Calculated properties

1. tetragonal Sc2RuFeO6 in P4/mmm, tetragonal: MS2 (remark: doubtful: the run may have ended in a false, metastable or unconverged electronic or spin state) net spin moment 0.20 Bohr magnetons per atom
2. rhombohedral In2Ga3P4Sb in R3m, rhombohedral: DFT (r2SCAN) cell volume per atom 24.1 Å^3/atom